compound & symmetry & system & theory & remark & formation energy E_f [eV] \\
\hline
S3SeTaW & P3m1, no. 156 & neutral S on the Se site, 24-atom cell, μi = μi(pure element) & DFT (PBE) & doubtful: it includes the strain energy of another functional's geometry & -0.55 \\
Ge2Si5C & Pmm2 & neutral Si vacancy (site 3 of 3), 32-atom cell, from the pure elements & MACE-MPA-0 (machine-learned potential) & - & 1.22 \\
SiGe & P63mc & neutral Ge vacancy (site 2 of 2), 32-atom cell, Ge-rich & MACE-MPA-0 (machine-learned potential) & - & 2.25 \\
BaCa2OPb & P4/mmm, no. 123 & neutral Ba vacancy, 30-atom cell, μi = μi(pure element) & DFT (PBEsol) & doubtful: it includes the strain energy of another functional's geometry & 1.99 \\
orthorhombic PtSi & - & neutral Si vacancy, 32-atom supercell, Pt-rich conditions & PET-MAD-S 1.6 (machine-learned potential) & - & -0.49 \\
MoSi8W3 & Immm, no. 71 & neutral Si vacancy (site 3 of 3), 36-atom cell, μi = μi(pure element) & TPSS & doubtful: it includes the strain energy of another functional's geometry & 3.13 \\
Bi5SbTe9 & Cm & neutral Bi-on-Te antisite (site 3 of 6), 30-atom cell, from the pure elements & DFT (PBE) & doubtful: it includes the strain energy of another functional's geometry & 0.74 \\
As2GaIn2N & P3m1, no. 156 & neutral In on the Ga site, 24-atom cell, μi = μi(pure element) & PET-MAD-S 1.6 (machine-learned potential) & - & 0.70 \\
2H-CSi & P6_3mc, no. 186 & neutral Li interstitial defect, +1.5% biaxial (0001) strain, 36-atom supercell, C-rich conditions & DFT (PBE) & - & 2.92 \\
LaSb2 & Cmce, no. 64 & neutral H interstitial defect, 24-atom supercell, Sb-rich conditions & r2SCAN meta-GGA & doubtful: it includes the strain energy of another functional's geometry & 0.20 \\
calcite-type BInO3 & - & neutral O vacancy, 40-atom cell, μi = μi(pure element) & SevenNet-0 (machine-learned potential) & - & 5.45 \\
GaAlPSb & R3m & neutral Ga-on-Al antisite, 28-atom cell, from the pure elements & DFT-LDA & - & 0.38 \\
Ge4SSeTe2 & Pm, no. 6 & neutral Te on the Se site, 32-atom cell, μi = μi(pure element) & rVV10 & - & 0.35 \\
Mo2SeTe3 & P2_1/m, no. 11 & neutral Te vacancy (site 3 of 3), 24-atom cell, μi = μi(pure element) & vdW-DF2 & doubtful: it includes the strain energy of another functional's geometry & 0.91 \\
Ni5Ti & F-43m, no. 216 & neutral Ni vacancy (6-fold site), 24-atom supercell, Ni-rich conditions & r2SCAN meta-GGA & - & 1.42 \\
α-Al2O3 & R-3c, no. 167 & neutral Al vacancy, 40-atom supercell, O-rich conditions & r2SCAN meta-GGA & doubtful: it includes the strain energy of another functional's geometry & 4.27 \\
MoGeSi & I4mm & neutral Ge vacancy, 27-atom cell, from the pure elements & DFT (PBE) & - & 2.40 \\
C3GeSi4 & Amm2, no. 38 & neutral Si vacancy (next to 4 C), 48-atom cell, μi = μi(pure element) & r2SCAN meta-GGA & - & 3.23 \\
SSeTe2W2 & P3m1, no. 156 & neutral W vacancy (next to 3 S and 3 Te), 24-atom cell, μi = μi(pure element) & rev-vdW-DF2 & - & 3.04 \\
InGa2AlAs4 & Pm & neutral Ga-on-Al antisite, 32-atom cell, from the pure elements & PET-OMat-S (machine-learned potential) & - & 0.31 \\
BeS2TeZn2 & Imm2, no. 44 & neutral Zn vacancy (next to 4 S), 30-atom cell, μi = μi(pure element) & DFT (PBE) & - & 2.62 \\
cubic GaP & - & neutral P on the Ga site, 32-atom supercell, Ga-rich conditions & MS2 & doubtful: it includes the strain energy of another functional's geometry & 4.17 \\
Bi2GeTe4 & R-3m, no. 166 & neutral O interstitial defect, 28-atom cell, μi = μi(pure element) & SevenNet-0 (machine-learned potential) & doubtful: it includes the strain energy of another functional's geometry & -0.22 \\
Al2GaGeMn2 & P4mm, no. 99 & neutral Mn vacancy, 24-atom cell, μi = μi(pure element) & MACE-MPA-0 (machine-learned potential) & - & 1.16 \\
Li2SSb2Se3 & P1, no. 1 & neutral Li on the S site, 32-atom cell, μi = μi(pure element) & RPBE & doubtful: it includes the strain energy of another functional's geometry & 0.88 \\
GeMg2N4Si & Pc, no. 7 & neutral Ge on the Mg site (site 2 of 2), 32-atom cell, μi = μi(pure element) & DFT (PBE) & doubtful: it includes the strain energy of another functional's geometry & 4.28 \\
perovskite F3KMg & Pm-3m, no. 221 & neutral O interstitial defect, 40-atom cell, μi = μi(pure element) & PBE+D3 & doubtful: it includes the strain energy of another functional's geometry & 3.57 \\
LiGa & Fd-3m & neutral Ga-on-Li antisite, 32-atom cell, Li-rich & r2SCAN meta-GGA & doubtful & 2.38 \\
NiSiV & F-43m, no. 216 & neutral native vanadium interstitial, 24-atom cell, μi = μi(pure element) & PET-OMat-S (machine-learned potential) & - & 0.89 \\
rhombohedral Sb2Se3 & - & neutral Se vacancy (6-fold site), 35-atom supercell, Se-rich conditions & PBE+D3(BJ) & doubtful & 1.94 \\
As2GaIn & Amm2, no. 38 & neutral Ga vacancy (site 2 of 2), 32-atom cell, μi = μi(pure element) & vdW-DF-cx & doubtful: it includes the strain energy of another functional's geometry & 2.94 \\
Hf3O8Ti & I-42m, no. 121 & neutral Hf vacancy (4-fold site), 24-atom cell, μi = μi(pure element) & SCAN & doubtful: it includes the strain energy of another functional's geometry & 18.57 \\